Calculated properties

amorphous indium zinc oxide with an atomic In:Zn ratio of 2:1, O atom (bonded to 2 In and 2 Zn; 3.31 Å from the defect) at an O vacancy (charge +2; the missing O was bonded to 2 In and 1 Zn; nearest metals In at 2.4 Å, Zn at 2.6 Å, In at 2.8 Å, In at 3.0 Å and In at 3.1 Å) by r2SCAN (remark: such values missed their lab check; a learned potential made the glass) => quadrupole coupling C_Q of ¹⁷O 2.49 MHz, field-gradient asymmetry η 0.10
amorphous mixed oxide of indium, gallium and zinc in the atomic proportions 1:1:2, Zn atom (bonded to 4 O; 2.66 Å from the defect) at interstitial H (charge -1; as a hydroxyl; nearest metals Zn at 2.5 Å, Zn at 2.5 Å, Zn at 2.7 Å, Ga at 2.8 Å and In at 3.1 Å) by LAK on r2SCAN geometries (remark: such values missed their lab check; a learned potential made the glass; it may ionize in a larger cell; metals trap two of the electrons, and in HSE06 such forms are almost never as stable as charge +1; includes a lasting rearrangement of the glass) => quadrupole coupling C_Q of ⁶⁷Zn 9.2 MHz
HfZrO4 (Pc), W on Hf's site next to interstitial H, net spin 1 μB at charge -2 and 0 μB at charge -3, in a metastable form at charge -3 by HSE06 (remark: the host also self-traps holes; such energies were too low in their lab check) => vertical emission energy if radiative (hole capture at charge -3) 4.50 eV
polar orthorhombic (Pca21) HfO2 with Sc on 12.5% of the cation sites and compensating vacancies on 3.12% of the O sites, clamped to the polar phase's (001) plane at +2% biaxial strain, in its own lowest orientation, one quasi-random Hf28Sc4O62 cell by r2SCAN (remark: not checked against measurements) => energy relative to the polar Pca21 film -12.3 meV per formula unit
beta-gallium(III) oxide (C2/m), $\mathrm{S_{O}}$ center, charge +1, spin 1/2, on the O site with 3 Ga at a mean 1.91 Å, about C1 symmetry, nucleus: Ga with 3 O at 1.80 to 1.83 Å and 1 S at 2.22 Å, 2.22 Å from the atom with the most spin by HSE06 (remark: this charge is never the stable one) => quadrupole coupling eQVzz/h of ⁶⁹Ga 30.4 MHz, field-gradient asymmetry η 0.41, net spin on the atom (in its Voronoi cell) 0.000 electrons, net s spin on the atom (in its PAW sphere) -0.002 electrons, net p spin on the atom (in its PAW sphere) -0.005 electrons, net d spin on the atom (in its PAW sphere) 0.002 electrons
alpha-Al2O3 (R-3c), Cl on O's site next to Cl on O's site, charge +1, spin 1/2, about C1 symmetry, nucleus: O with 4 Al at 1.80 to 2.01 Å, 1.8 Å from the atom with the most spin by DD-PBE0 on HSE06 geometries (remark: this charge is never the stable one) => isotropic ¹⁷O hyperfine coupling a -56.7 MHz, axial ¹⁷O hyperfine coupling b (A∥ = a + 2b) -5.36 MHz, net spin on the atom (in its Voronoi cell) 0.037 electrons
Mo3Si (Pm-3n), Bi on Si's site by r2SCAN (remark: not checked against measurements) => solution energy (against bulk Bi and bulk Si) 3.84 eV
CH$_3$OH* → CH$_2$OH* + H* on Ru(0001) at a precoverage of 1.3 COD per nm², 1.59 nm² cell, cod: 1,5-cyclooctadiene by RPBE//rev-vdW-DF2 => activation barrier from the adsorbed reactant 0.95 eV, reverse activation barrier from the separately adsorbed products 0.88 eV
β-silicon nitride (P6$_3$/m), $\mathrm{Ti_{Si}}$-$\mathrm{Ge_{Si}}$ pair, charge 0, atom: Ge with 4 N at 1.82 to 1.83 Å, part of the defect by r2SCAN ΔSCF (remark: such values missed their lab check) => core-level Ge 2p binding-energy shift (relative to Ge on Si's site at charge 0) -0.06 eV, initial-state part of the Ge 2p shift (relative to Ge on Si's site at charge 0) -0.02 eV, final-state (screening) part of the Ge 2p shift (relative to Ge on Si's site at charge 0) -0.04 eV
dissociation of adsorbed AlH(CH$_3$)$_2$ into adsorbed Al(CH$_3$)$_2$ and H on Al/Sc-terminated Al$_3$Sc(111) with 8.6 preadsorbed Cl atoms per nm², cell cross-section 1.16 nm^2 by rev-vdW-DF2 (remark: the saddle has no imaginary mode on a rigid slab; the layer rearranges into a higher form than its reference, and a lower one may exist) => Al-H distance in the transition state (breaking bond) 2.26 Å, net Bader charge on the adsorbate in the transition state 0.01 e, zero-point correction to the forward barrier -0.03 eV
interstitial H near the interface of SiO$_2$ on the polar faces of Al$_{0.25}$Ga$_{0.75}$N, 3.6 Å into the amorphous SiO2 from interface 1, the metal face, (0001), of Al0.25Ga0.75N against SiO2, bonded to 1 O at charge +1, bonded to 1 Si at charge -1, Fermi level at the VBM of Al0.25Ga0.75N, against H2 molecules by HSE06 (remark: one site in one model; its depth differs with its charge; not checked against measurements) => formation energy (charge +1) -2.28 eV
α-cristobalite SiO2(101) with 4.9 single silanols per nm², adsorbed product of the step O-H* + Sb(NMe2)3 → O-Sb(NMe2)2* + HNMe2, coverage 0.61 per nm² by r2SCAN on r2SCAN+rVV10 geometries (remark: the product may have lower forms) => shift of the vacuum level by the adsorbate (relative to the adsorbate-free surface) -0.64 eV
bare NiAl(110) + 4.3 Cl/nm², recoil ejection of Al from the surface, kick along the outward normal to the Al atom, which has 6 Al-Ni, 4 Al-Al and 1 Al-Cl bonds to the surface and lies 1.92 Å below the highest atom, 0.92 nm² cell at 0 K by r2SCAN molecular dynamics (remark: not checked against measurements; it probably has to squeeze past another atom; a weaker kick sends it skimming sideways, and might free it in the end; from the kinematics of one elastic head-on hit from behind, so not a sputtering threshold) => minimum He ion energy to give the threshold recoil 20.1 eV, minimum Ne ion energy to give the threshold recoil 9.23 eV, minimum Ar ion energy to give the threshold recoil 9.39 eV, minimum Kr ion energy to give the threshold recoil 12.3 eV, minimum Xe ion energy to give the threshold recoil 16.0 eV, minimum electron energy to give the threshold recoil 101 keV
InGaZnO$_4$ in non-crystalline form, one Ne atom, at rest in the lowest-energy site of one cell, centered 2.15 Å from the nearest atom of the pristine glass, shortest contact Ne–O 2.40 Å by r2SCAN+rVV10 (remark: a learned potential made the glass) => Bader charge of Ne -0.06 e, largest displacement of an atom of the glass 0.28 Å, strain energy of the glass 0.16 eV
the aqueous cleavage of the Si-N bond of Si(OSiH3)3-NHSiH3 (a cluster model of silicon oxynitride) by H2F3⁻, 3 further explicit waters, etchant at 1 mol/L, associative path by ωB97M-V/C-PCM//B3LYP-D4 (remark: this method missed its lab check; the change with temperature is unreliable; ωB97M-V's Si-N barriers are far below those from measured etch rates) => log10 of the Eyring rate per bond in s⁻¹ (80 °C, 1 mol/L of etchant) 1.6
the reaction Hf(NH3)Br* → HfBr* + NH3* on Hf/N-terminated HfN(100) by r2SCAN+rVV10//rev-vdW-DF2 (remark: the same calculation in rev-vdW-DF2 missed its lab check) => activation barrier from the adsorbed reactant 0.82 eV